1. Σ3 [1$\bar{1}$0]((77$\bar{5}$)/($\bar{1}$ $\bar{1}$ 11)) asymmetric tilt GB of fcc Al: RPBE (remark: not checked against measurements) interfacial work of separation 1.35 J/m²